rev-vdW-DF2 gives atomic O adsorbed on bare RuAl(110) (coverage 1.00 per nm²) a shortest bond from adsorbate O to surface Ru of 2.02 Å.
r2SCAN+rVV10 gives BuOH adsorbed on Ru(0001), with a quarter layer of O in hcp hollows (2×2) (0.99 intact molecules per nm²) a shortest bond from adsorbate O to surface Ru of 2.24 Å, a d_min(H···O) of O-H···O hydrogen bonds, adsorbate H to acceptor of 2.07 Å, a largest change in C–O bond distance upon adsorption of 0.032 Å and a largest change in O–H bond distance upon adsorption of 0.012 Å.
vdW-DF2 predicts that H2O adsorbed on bare RuO2(110) (coverage 0.85 per nm², intact) has a shortest bond from adsorbate O to surface Ru of 2.25 Å.
rev-vdW-DF2 gives O2 on the Ru/Si-terminated CsCl-type RuSi(110) surface a shortest O–Ru bond length between adsorbate and surface of 2.02 Å, a shortest O–Si bond length between adsorbate and surface of 1.75 Å and an intra-adsorbate O–O bond length of 1.52 Å.